Calculated properties

NiAl in I4<sub>1</sub>/amd by r²SCAN -> electronic DOS in a window of about ±0.4 eV centered on the Fermi energy 0.263 states/eV per atom